First-principles data

Task: estimate the DFT (r2SCAN) result for Sr$_{2}$CoN$_{2}$ (space group C2/m, No. 12).
Answer: formation energy -0.64 eV per atom

Task: estimate the DFT (r2SCAN) result for Ba3LaIn4 (space group P4/mmm).
Answer: formation energy -0.55 eV per atom